Calculated properties

Formula	Symmetry	Functional	Mean Bi-site bond distance (CN = 4) [Å]
Al3Ga3As4Bi2	Cm, #8	PBE	2.738
Al5In3P2Bi2Sb4	Cm, #8	PBEsol	2.749
Ga3PBiSb	Cm, #8	PBEsol	2.707
AuBiTe2O8	P2	PBEsol	2.254
In3GaBi4	Cm	PBE	2.926